compound  space group  system  functional  remark  result
neutral Ag atom interacting with a neutral Ir atom in vacuum  -  classical trajectories on the repulsive branch of the lowest potential curve found, at the stated c.m. energy  scalar-relativistic LDA  not checked against measurements  elastic momentum-transfer cross section Q_m at 100 eV 5.22 Å²; elastic momentum-transfer cross section Q_m at 300 eV 3.46 Å²; elastic momentum-transfer cross section Q_m at 1000 eV 2.04 Å²; elastic momentum-transfer cross section Q_m at 3000 eV 1.16 Å²
cubic AlRu  Pm-3m  freestanding NW (wire axis ∥ [100], D = 0.48 nm), 4-atom Al₂Ru₂ repeat unit, axial transport at 300 K  RPBE on rescaled r2SCAN geometries  not checked against measurements  G_ball 3.90 G₀; conductance per unit cross-section in the ballistic limit 1.66 ×10¹⁵ S/m²; area-normalized ballistic conductance relative to bulk 1.34; conductivity normalised by its bulk value at the same constant τ 1.11
the reaction Al(Cp)* → Al* + (Cp)* on Al/Sc-terminated Al3Sc(111)  -  -  rev-vdW-DF2  -  TS Al···C distance (bond cleavage) 2.29 Å; ν‡ (magnitude of the imaginary frequency, fixed slab) 73 cm-1; ZPVE correction to the forward barrier height -0.04 eV
Ru2Si  Pnma  Ru on Si's site  RPBE + dilute-defect thermodynamics  not checked against measurements  E_f^eff (300 °C, stoichiometric) 1.00 eV; E_f^eff (300 °C, 0.2 at.% excess Ru) 0.00 eV; E_f^eff (300 °C, 0.2 at.% excess Si) 2.01 eV